DFT results

Zr6VGa2 (P-62m) by r²SCAN -> mean Bader effective charge Q_B of Zr 0.92 e, mean Bader effective charge Q_B of V -1.80 e, mean Bader effective charge Q_B of Ga -1.86 e